DFT results

Hf₂NiRuSb₂ (I4̄2d, #122); r²SCAN; static dielectric constant ε_0: 24
Pb₃ZrTi₂O₉ (Cm, #8), hole carriers; r2SCAN with spin–orbit coupling; 600 K Seebeck coefficient when doped to 1e+18 carriers per cubic centimeter: 590 μV K⁻¹; 600 K Seebeck coefficient when doped to 1e+19 carriers per cubic centimeter: 392 μV K⁻¹; 600 K Seebeck coefficient when doped to 1e+20 carriers per cubic centimeter: 202 μV K⁻¹; 600 K Seebeck coefficient when doped to 1e+21 carriers per cubic centimeter: 57 μV K⁻¹
Sc₄C₃ (I4̄3d, #220); r²SCAN; thermal-expansion term (dE_g/dT)_TE at 300 K: 0.07 meV/K; band gap shift due to zero-point lattice expansion: 18 meV; lattice-expansion term of the band-gap renormalisation at 300 K: 29 meV
Fr₂Ti₂O₅ (C2/m, #12), at 300 K; r2SCAN+U; κ_L along a: 2.9 W/(m·K); κ_L along b: 3.8 W/(m·K); lattice part of the thermal conductivity along c: 1.4 W/(m·K)
BaZnOTe (P6₃mc, #186), n-type carriers; r2SCAN with spin–orbit coupling; 600 K Seebeck coefficient when doped to 1e+18 carriers per cubic centimeter: -480 μV K⁻¹; 600 K Seebeck coefficient when doped to 1e+19 carriers per cubic centimeter: -292 μV K⁻¹; 600 K Seebeck coefficient when doped to 1e+20 carriers per cubic centimeter: -142 μV K⁻¹; 600 K Seebeck coefficient when doped to 1e+21 carriers per cubic centimeter: -75 μV K⁻¹
RuSi4P4 (P1), at 300 K; r²SCAN; κ_L along a: 42 W/(m·K); κ_L along b: 42 W/(m·K); lattice part of the thermal conductivity along c: 41 W/(m·K)
SrNiSi₂O₆ (C2/c, #15); HSE; high-frequency dielectric constant ε_∞: 3.05; index of refraction (n): 1.75; birefringence: 0.041; below-gap reflectance: 0.074; electronic polarisability: 11.1 Å³ per formula unit
Ga₂SnO₄ (Ama2, #40); r²SCAN; formation energy: -1.8 eV per atom
cinnabar-type HgSe; r2SCAN+rVV10; theoretical band gap E_g: 1.0 eV; vs lab value: HgSe (F-43m): band gap = 0.0 eV (zero-gap material)
C15 CaAl₂ (Fd3̄m, #227); r²SCAN; highest phonon energy ħω_max: 44 meV
perovskite SrBiO₃; r²SCAN; highest phonon frequency ω_max: 565 cm-1; first moment of the normalized phonon density of states: 245 cm-1; Debye temp. (from avg. phonon frequency): 470 K; widest phononic band gap: 17 cm-1; zero-point vibrational energy: 45.6 meV per atom; specific heat at constant volume at 298 K: 0.314 J/(g K)
CuTiO₃ (P1̄, #2); r²SCAN; specific heat at constant volume at 298 K: 0.594 J/(g K)
GaSbO4 (Cmmm), at 300 K; r²SCAN; intragrain lattice thermal conductivity along a for a grain size of 100 nm: 18 W/(m·K); single-grain lattice thermal conductivity κ_l (b axis, 100 nm grain): 11 W/(m·K); phonon thermal conductivity in the c direction inside one 100 nm grain: 26 W/(m·K)
AgMg2AlSe4 (I-42m); r²SCAN; n (E ⊥ c): 2.269; refractive index for light polarized along the c axis: 2.211
Zr₃Al₄C₆ (R3̄m, #166), at 300 K; r²SCAN (remark: metallic, and in good metals electrons carry most of the heat; the lattice part leaves out scattering by electrons, so may be too high); electronic thermal conductivity from the Wiedemann–Franz law at 300 K: 20 W/(m·K); κ_L along a: 30 W/(m·K); κ_L along b: 30 W/(m·K); lattice part of the thermal conductivity along c: 9.8 W/(m·K)
γ-eucryptite (LiAlSiO4) (Pc); r²SCAN; maximum Pockels coefficient r_max: 0.37 pm/V; max. electro-optic FOM (n³r): 1.43 pm/V; max. EO figure of merit n³r/ε_r (ε_r parallel to the field): 0.26 pm/V
Ca₂MgBi₂ (Cmc2₁, #36), hole carriers; r2SCAN with spin–orbit coupling (remark: The undoped crystal's own electrons and holes change the coefficient by 10 μV/K or more up to 10¹⁸ per cm³ at 300 K, up to 10¹⁹ at 600 K and up to 10¹⁹ at 900 K, and the second set's often at heavier doping and lower temperature too. Those values, of which some even have their sign reversed, hang on the gap, and on giving electrons and holes the same relaxation time. r2SCAN usually makes a gap too narrow. HSE06 gives these bands a gap of 0.20 eV); 600 K Seebeck coefficient when doped to 1e+18 carriers per cubic centimeter: 38 μV K⁻¹; 600 K Seebeck coefficient when doped to 1e+19 carriers per cubic centimeter: 165 μV K⁻¹; 600 K Seebeck coefficient when doped to 1e+20 carriers per cubic centimeter: 96 μV K⁻¹
ScSnNbO₆ (P4₂nm, #102); r²SCAN; n (E ⊥ c): 2.151; refractive index for light polarized along the c axis: 2.280
GeSi₂As₃ (C2/m, #12); r2SCAN+rVV10; theoretical band gap E_g: 0.9 eV
Ba₂ScIrO₆ (Fm3̄m, #225), at 300 K; r²SCAN; median mean free path (MFP) of heat-conducting phonons: 54 nm; median group velocity of heat-carrying phonons: 3.0 km/s; median lifetime of heat-carrying phonons: 18 ps
Sc₂V₂O₇ (P1̄, #2); r2SCAN+U and HSE06; ω_LO,max: 893 cm-1
CaBi₂Te₄ (R3̄m, #166), at 300 K; r2SCAN+rVV10; cubic anharmonic force as a percentage of the harmonic force at classical thermal displacements: 22; percentage contribution of four-phonon processes to the scattering of heat-carrying phonons: 9; off-diagonal contribution to lattice thermal conductivity in percent: 5
Zn2PtO4 (P4322); r²SCAN; vibrational free energy F_vib at T = 50 K: 66 meV per atom; vibrational free energy F_vib at T = 100 K: 64 meV per atom; vibrational free energy F_vib at T = 200 K: 55 meV per atom; vibrational free energy F_vib at T = 298 K: 39 meV per atom; vibrational free energy F_vib at T = 600 K: -48 meV per atom; vibrational free energy F_vib at T = 1000 K: -218 meV per atom
Mn₂Se₃S (Pm, #6); r2SCAN+rVV10; rms vibrational amplitude of manganese along a single axis at T = 0 K: 0.043 Å; rms vibrational amplitude of selenium along a single axis at T = 0 K: 0.042 Å; rms vibrational amplitude of sulfur along a single axis at T = 0 K: 0.051 Å